Calculated properties

Compound  Space group  Case  Theory  Remark  Result
monoclinic HfO2  P21/c  C on O's site next to Sc on Hf's site, charge 0, spin 1/2, on the O site with 3 Hf at a mean 2.08 Å, about C1 symmetry, nucleus: Sc with 6 O at 2.11 to 2.22 Å and 1 C at 2.29 Å, part of the defect, 2.29 Å from the atom with the most spin  DD-PBE0 on HSE06 geometries  -  site spin magnetisation (Voronoi-cell integration) 0.011 electrons
HfZrO4  Pc  C on O's site next to Sr on Hf's site, polar orthorhombic phase, Hf and Zr in alternate (001) planes, charge +1, spin 1/2, on the O site with 2 Hf and 2 Zr at a mean 2.19 Å, about C1 symmetry, nucleus: Zr with 6 O at 2.03 to 2.31 Å and 1 C at 2.28 Å, 2.28 Å from the atom with the most spin  r²SCAN on HSE06 geometries  this charge is never the stable one; the isotropic part lacks core polarization; in a test radical the isotropic part was over 25% off the all-electron value  anisotropic component (A∥ − A<sub>iso</sub>)/2 of the ⁹¹Zr hyperfine tensor -11.8 MHz
alpha-quartz SiO<sub>2</sub>  -  B in an interstitial position (B<sub>i</sub>), total magnetic moment 0 μB for q = -1 and 1 μB for q = -2, metastable configuration at q = -2  HISS  such values missed their lab check  relaxation energy in charge state -1, from the equilibrium geometry of charge state -2 1.34 eV; Huang–Rhys factor on the q = -1 potential energy surface, starting from the q = -2 structure 43; effective phonon frequency ħΩ for charge state -1 in the -1/-2 configuration coordinate diagram 25 meV; relaxation energy in charge state -2, from the equilibrium geometry of charge state -1 1.34 eV; Huang–Rhys factor on the q = -2 potential energy surface, starting from the q = -1 structure 35; effective phonon frequency ħΩ for charge state -2 in the -1/-2 configuration coordinate diagram 31 meV
clean (0001) face of Al<sub>2</sub>O<sub>3</sub> in the alpha phase  -  C atom (in C11H10Co2O5; bonded to H, C and 2 Co) of the adsorbed product of the step CCTBA → CO* + C11H10Co2O5* (CCTBA dissociates at its Co-C bond), 0.73 nm⁻² coverage  PBEsol ΔSCF on r²SCAN+rVV10 geometries  not checked against measurements; the product may have lower forms  core-level C 1s binding-energy shift (relative to C bonded to H, C and 2 Co in gaseous CCTBA) -1.16 eV
Al(acac)(CH<sub>3</sub>)<sub>2</sub>* → Al(acac)(CH<sub>3</sub>)* + CH<sub>3</sub>* step on molybdenum (321)  -  acac: acetylacetonate  harmonic transition-state theory on RPBE//rev-vdW-DF2  -  log10 of the forward rate coefficient in s⁻¹ at 200 °C 12.9; log10 of the forward rate coefficient in s⁻¹ at 300 °C 13.1; log10 of the forward rate coefficient in s⁻¹ at 400 °C 13.1; log10(k<sub>rev</sub>/s⁻¹) at 300 °C, per site at unit coverages 8.7; log10 of the reaction probability per incident gas molecule at 300 °C 0.0
CdTe (F-43m) at a substitutional In doping level of 4.5×10²⁰ cm⁻³ (Cd-site dopant fraction x = 3.12%)  -  non-SOC calculation, ordered array of charge-neutral dopants, undoped r2SCAN+rVV10 cell parameters  DFT (r2SCAN)  not checked against measurements; its carriers are neither clearly free nor bound  mean energy of the majority-spin In s level in the conduction band (above the valence band edge) 1.61 eV; bottom of the majority-spin In s level in the conduction band (above the valence band edge) 1.52 eV; top of the majority-spin In s level in the conduction band (above the valence band edge) 1.66 eV; filling of the majority-spin In s level in the conduction band 80 %; share on In of the majority-spin In s level in the conduction band 33 %
tetragonal SrTiO<sub>3</sub>  -  Zn substituting for Ti (Zn<sub>Ti</sub>), N↑ − N↓ equivalent to 1 μB at q = -1 and 0 μB at q = -2  HSE06 + one-dimensional multiphonon theory  one charge is never the lowest (negative U); depends on the cell's size; may include a distortion of the host itself; such values missed their lab check badly, and real capture can be far faster  direct nonradiative multiphonon electron capture cross section at T = 300 K, initial charge state -1 2e-21 cm²; direct nonradiative multiphonon electron capture cross section at T = 150 K, initial charge state -1 1.6e-22 cm²; direct nonradiative multiphonon electron capture cross section at T = 450 K, initial charge state -1 1.4e-20 cm²; direct multiphonon rate coefficient for electron capture at T = 300 K into the defect with initial charge q = -1 2.3e-14 cm³/s; E<sub>σ</sub> for electron capture near 300 K, initial charge state q = -1 0.12 eV
rhombohedral LaAlO<sub>3</sub>  -  N substituting for O (N<sub>O</sub>), total magnetic moment 0 μB for q = +3 and 1 μB for q = +2, metastable configuration at q = +3  DD-r²SCAN  a lower electronic state was found; one charge is never the lowest (negative U); from an extrapolated curve; such values missed their lab check  relaxation energy in charge state +2, from the equilibrium geometry of charge state +3 5.40 eV
atomic H on CH<sub>3</sub>C-precovered Ir(111) (5.0 CH<sub>3</sub>C/nm²)  -  surface cell area 1.61 nm²  RPBE//rev-vdW-DF2  the same calculation in rev-vdW-DF2 missed its lab check on clean surfaces; the clean surface's cell may differ in width  adsorption energy penalty vs. the clean surface (positive = weaker binding) 0.11 eV
fluorine incorporated in place of oxygen in an amorphous oxide of In, Ga and Zn in the atomic ratio 1:3:2  -  -  HSE06 (relaxed in HSE06)  a learned potential made the glass; not checked against measurements  standard deviation over sites of the Fermi level, counted upwards from the conduction band minimum, at which the ion takes two electrons and parts into a neutral O vacancy and a distant ion (charge +1) 0.20 eV
GaN(0001) with 75% OH and 25% H<sub>2</sub>O on the top-layer Ga sites  -  surface O atom (bonded to Ga, and to Si of the adsorbate; level with the adsorbate-free surface's top heavy atom) beside the adsorbed product of the step O-H* + Si2Cl6 → O-Si(SiCl3)Cl2* + HCl (SiCl3 = trichlorosilyl), 0.95 nm⁻² coverage  r²SCAN+rVV10  the slab has an unscreened polarization field; the surface is metastable, as it has a lower form; the product may have lower forms  interatomic distance between bonded O and Ga atoms 1.84 Å; O–Si bond length to the adsorbate 1.58 Å
non-crystalline Ga-Zn oxide of metal composition Ga:Zn = 5:1  -  O atom (bonded to 2 Ga and 1 Zn; 2.84 Å from the defect) at an O vacancy (charge 0; the missing O was bonded to 3 Ga; nearest metals Ga at 1.5 Å, Ga at 1.6 Å, Ga at 2.3 Å, Ga at 3.4 Å and Ga at 3.4 Å)  DFT (r2SCAN)  not checked against measurements; a learned potential made the glass; with the core hole its sign may differ  ΔE<sub>B</sub>(O 1s, initial state) with respect to the pristine-film O average -0.11 eV; initial-state O 1s core-level shift (CLS) from the same atom's binding energy in the pristine structure -0.28 eV
amorphous indium gallium zinc oxide with an atomic ratio of In:Ga:Zn = 2:1:3  -  O atom (bonded to 2 Ga and 1 Zn; 3.30 Å from the defect) at interstitial H (charge +1; as a hydroxyl; nearest metals Zn at 2.6 Å, Ga at 2.8 Å, In at 2.8 Å, In at 2.8 Å and Ga at 2.9 Å)  DFT (r2SCAN)  such values missed their lab check; a learned potential made the glass; includes a lasting rearrangement of the glass  NQCC C_Q for ¹⁷O 4.02 MHz; asymmetry parameter η of the electric field gradient tensor 0.87
t-ZrO<sub>2</sub> (101) slab in vacuum (P42/nmc, 6 cation layers)  -  indexed on a 3.6 × 3.6 × 5.2 Å cell, with 2 H2O taken up on each face, doped with 1 Al for Zr and 1 interstitial H per 45 Å² cell, dopants in the outermost cation layer  r²SCAN+rVV10  not checked against measurements  average bond-vector distortion on doping, cation layer 1 counted from the dopant side 0.43 Å; average bond-vector distortion on doping, cation layer 2 counted from the dopant side 0.09 Å; average bond-vector distortion on doping, cation layer 3 counted from the dopant side 0.02 Å; average bond-vector distortion on doping, cation layer 4 counted from the dopant side 0.01 Å; average bond-vector distortion on doping, cation layer 5 counted from the dopant side 0.01 Å; average bond-vector distortion on doping, cation layer 6 counted from the dopant side 0.01 Å
wurtzite AlN  -  Ca-O pair (Ca<sub>Al</sub>–O<sub>N</sub>), charge +1, spin 1/2, about C1 symmetry, nucleus: Al with 4 N at 1.85 to 1.90 Å, 1.9 Å from the atom with the most spin  hybrid DFT (HSE06)  the isotropic part lacks core polarization  principal ²⁷Al hyperfine coupling of smallest magnitude -26.2 MHz; intermediate-magnitude principal value of the ²⁷Al hyperfine tensor -28.4 MHz; principal ²⁷Al hyperfine coupling of largest magnitude -29.2 MHz
non-crystalline In-Zn oxide of metal composition In:Zn = 5:1  -  In atom (bonded to 5 O and 1 H; to 6 O without the defect; 1.97 Å from the defect) at an O vacancy holding one H (charge +1; as H on metal; the missing O was bonded to 1 In and 2 Zn; nearest metals Zn at 1.8 Å, Zn at 1.9 Å, In at 2.0 Å, In at 3.2 Å and In at 3.7 Å)  HSE06 on r²SCAN geometries  such values missed their lab check, which had only other elements; a learned potential made the glass  ¹¹⁵In NMR quadrupolar coupling parameter C_Q -146 MHz
Si(111) with one H bonded to every outermost Si atom  -  etch step Cl2(g) → Cl (on a further Si) + Cl (on a further Si), with the surface's Si-Si and Si-Si parted, and Si-H formed (the first reaction of Cl2 near the Ge-Si back bond of (*Si)GeCl3), 1.15 nm² surface cell  rev-vdW-DF2//r²SCAN+rVV10  not checked against measurements  pre-reaction adsorption energy, negative for a bound state -0.27 eV; reaction energy ΔE<sub>r</sub> from the isolated reactants to the product -0.79 eV
amorphous In-Ga oxide (In:Ga = 1:2)  -  Ga atom (bonded to 5 O at 1.83 to 2.00 Å), defect-free, quenched sample 4  DFT (r2SCAN)  such values missed their lab check; a learned potential made the glass  ⁷¹Ga QCC (C_Q) -13.9 MHz; asymmetry parameter η of the electric field gradient tensor 0.62
reaction AlH3(N(CH3)3)* → AlH2(N(CH3)3)* + H* on Al-terminated Al3Ti(110) precovered with 6.4 I per nm²  -  surface cell area 1.4 nm²  r²SCAN+rVV10//rev-vdW-DF2  the same calculation in rev-vdW-DF2 missed its lab check on clean surfaces' barriers; the layer has a lower arrangement that the search missed; any barrier to entering the layer is left out  transition-state energy relative to the gas-phase reactant -1.13 eV
the reaction AlCl3* → AlCl2* + Cl* on Al/Ni-terminated NiAl(110) precovered with 3.2 CH2CHCH2 per nm²  -  0.94 nm² cell  harmonic transition-state theory on optB88-vdW//rev-vdW-DF2  the same calculation in rev-vdW-DF2 missed its lab check on clean surfaces' barriers; the surface itself rearranges; any barrier to entering the layer is left out; may be too fast, as any rise to the separated fragments isn't counted  log10 of the reactive sticking probability at 300 °C, assuming no blocking by the layer 0.0